When defect chalcopyrite CdGa2S4 (space group I-4) (-3% uniaxial strain along [100]) is calculated with HSE06@PBE, the computed direct gap E$_{g}$,dir is 3.095 eV. When unstrained CdGa2S4 (thiogallate, I-4) is measured, the smallest direct gap is 3.25 eV (300 K, forbidden transition, optical).

We ran r2SCAN on a sheet of Hf2TiSnS8 and found that its computed direct gap E$_{g}$,dir is 0.925 eV.